DFT results

Calculations on orthorhombic In2Ca8SiN4 (space group Ibam, orthorhombic) with r2SCAN yield a field gradient Vzz (In) of 7.99 ×10²¹ V/m², a field gradient's asymmetry (In) of 0.10, a quadrupole coupling size (In) of 149 MHz, a highest NQR line (In) of 24.8 MHz, a field gradient Vzz (Si) of -0.67 ×10²¹ V/m² and a field gradient's asymmetry (Si) of 0.12. Calculations on monoclinic Zn2Au2Cu2Pd (space group C2/m, monoclinic) with r2SCAN yield a field gradient Vzz (Pd) of -5.62 ×10²¹ V/m², a field gradient's asymmetry (Pd) of 0.36, a quadrupole coupling size (Pd) of 89.6 MHz, a highest NQR line (Pd) of 26.2 MHz, a field gradient Vzz (Cu) of 2.15 ×10²¹ V/m² and a field gradient's asymmetry (Cu) of 0.19. With r2SCAN, we obtain for Sc2CuAl3 (space group R-3m) a field gradient Vzz (Sc) of 0.47 ×10²¹ V/m², a field gradient's asymmetry (Sc) of 0.00, a quadrupole coupling size (Sc) of 2.50 MHz, a highest NQR line (Sc) of 0.536 MHz, a field gradient Vzz (Cu) of 1.54 ×10²¹ V/m² and a field gradient's asymmetry (Cu) of 0.00. With r2SCAN, we obtain for tetragonal SrAu5Si2Bi (space group P4/mmm, tetragonal) a field gradient Vzz (Sr) of 3.75 ×10²¹ V/m², a field gradient's asymmetry (Sr) of 0.00, a quadrupole coupling size (Sr) of 27.6 MHz, a highest NQR line (Sr) of 4.60 MHz, a field gradient Vzz (Si) of -0.77 ×10²¹ V/m² and a field gradient's asymmetry (Si) of 0.00.